DFT results

- SnGeSi (No. 156), under biaxial strain of +2% in the (0001) plane: GFN1-xTB (tight binding) energy relative to the unstrained structure 6.985 meV/atom, mean in-plane normal stress in the tension-positive convention 2.140 GPa
- AlB$_{4}$N$_{5}$ (No. 119), under uniaxial strain of +1% in the [110] direction: PET-MAD-S 1.6 (machine-learned potential) energy relative to the unstrained structure 1.109 meV/atom, stress along the uniaxial loading direction (positive for tension) 5.240 GPa
- InAlMo$_{2}$O$_{8}$ (indium aluminum molybdenum oxide) (No. 164), +1% biaxial (0001) strain at constant perpendicular cell length: PET-OMAD-S (machine-learned potential) energy relative to the unstrained structure 1.870 meV/atom, mean in-plane normal stress in the tension-positive convention 1.812 GPa
- BeCdSn$_{2}$SbAs$_{3}$ (No. 8), -3.6% biaxial (001) strain at constant perpendicular cell length: DFT-r2SCAN energy relative to the unstrained structure 30.82 meV/atom, mean in-plane normal stress in the tension-positive convention -5.610 GPa